First-principles data

[AFQMC] Ca2K2AsP (P-4m2): crystal binding energy relative to isolated atoms = 2.757 eV per atom
[AFQMC] Rb2SiGeH6 (Pm): crystal binding energy relative to isolated atoms = 2.629 eV per atom
[AFQMC] KClF2 (R-3m): crystal binding energy relative to isolated atoms = 2.710 eV per atom
[AFQMC] H3SBr (R3m): crystal binding energy relative to isolated atoms = 2.548 eV per atom
[AFQMC] BSe (Fmm2): crystal binding energy relative to isolated atoms = 4.550 eV per atom
[AFQMC] Mg2BaH6 (P4/mmm): crystal binding energy relative to isolated atoms = 2.537 eV per atom
[AFQMC] zinc metagermanate (Amm2): crystal binding energy relative to isolated atoms = 4.476 eV per atom
[AFQMC] ZnB2GeO6 (R-3): crystal binding energy relative to isolated atoms = 5.627 eV per atom